Calculated properties

With HSE, we obtain for LaCu<sub>3</sub>As<sub>2</sub> (space group P-3m1) (remark: doubtful: it includes the strain energy of another functional's geometry) a formation enthalpy of -0.69 eV atom⁻¹.

With rev-vdW-DF2, we obtain for ordered W<sub>3</sub>Te<sub>0.5</sub>S<sub>1.5</sub> (space group Amm2) (remark: doubtful: it includes the strain energy of another functional's geometry) a formation enthalpy of 0.00 eV atom⁻¹.

With HSE, we obtain for Na<sub>3</sub>Mn<sub>2</sub>BiO<sub>6</sub> (space group C2) a formation enthalpy of -1.62 eV atom⁻¹.

Calculations on Ta<sub>2</sub>P<sub>3</sub> (space group C2/m) with mBEEF (remark: doubtful: it includes the strain energy of another functional's geometry) yield a formation enthalpy of -0.50 eV atom⁻¹.

With MS2, we obtain for BaSrAg<sub>2</sub>P<sub>2</sub> (space group P-3m1) a formation enthalpy of -0.76 eV atom⁻¹.

Calculations on Au2InGaS4 (space group P2221) with r²SCAN (remark: doubtful: it includes the strain energy of another functional's geometry) yield a formation enthalpy of -0.42 eV atom⁻¹.

With GGA-PBEsol, we obtain for Sc<sub>2</sub>Pt<sub>11</sub>AuIn<sub>2</sub> (space group I4/mmm) a formation enthalpy of -0.71 eV atom⁻¹.

Calculations on Sr<sub>3</sub>Bi<sub>2</sub>S<sub>6</sub> (space group R-3m) with MACE-MPA-0+D3(BJ) (machine-learned potential) yield a formation enthalpy of -1.47 eV atom⁻¹.

Calculations on LaRuOsSi<sub>2</sub> (space group I-4m2) with HSE yield a formation enthalpy of -0.93 eV atom⁻¹.

Calculations on rhombohedral BaTiO3 (space group R3m) with r²SCAN yield a formation enthalpy of -3.41 eV atom⁻¹. Experiment gives BaTiO3 (P4mm) a formation enthalpy of -394.8 kcal/mol.

With PBEsol+D3(BJ), we obtain for Cu<sub>4</sub>P<sub>3</sub>Se<sub>4</sub> (space group P-1) (remark: doubtful: it includes the strain energy of another functional's geometry) a formation enthalpy of -0.04 eV atom⁻¹.

Calculations on Ga<sub>2</sub>Al<sub>2</sub>AsSb<sub>3</sub> (space group Fmm2) with r²SCAN yield a formation enthalpy of -0.30 eV atom⁻¹.

Calculations on KPbBr<sub>3</sub> (space group R-3c) with MACE-MPA-0 (machine-learned potential) yield a formation enthalpy of -1.41 eV atom⁻¹.

Calculations on V<sub>2</sub>W<sub>3</sub>O<sub>12</sub> (space group Pbcn) with r2SCAN+D3(BJ)-ATM yield a formation enthalpy of -2.39 eV atom⁻¹.

Calculations on Bi<sub>2</sub>S<sub>2</sub>Te (space group I4/mmm) with WC (remark: doubtful: it includes the strain energy of another functional's geometry) yield a formation enthalpy of -0.22 eV atom⁻¹.

Calculations on Ba<sub>3</sub>CaHf<sub>2</sub>O<sub>8</sub> (space group P-3m1) with GGA-PBEsol yield a formation enthalpy of -3.02 eV atom⁻¹.